Task: estimate the r²SCAN result for the fcc Ir(111)/F/fcc Ir(111) junction with 12.1 F atoms per nm² (bottom to top, close-packed rows parallel, leads twinned) (remark: an idealized interface).
Answer: mean Bader partial charge of F in the interlayer -0.63 e and min. F-Ir interatomic distance, d_min 2.07 Å

Task: estimate the r²SCAN result for the Mo/F/Mo sandwich with bcc (110) leads and an F coverage of 12.5 atoms/nm² (bottom-up layer sequence, 0° between close-packed rows) (remark: an idealized interface; a lower structure may exist).
Answer: mean Bader partial charge of F in the interlayer -0.74 e and min. F-Mo interatomic distance, d_min 2.06 Å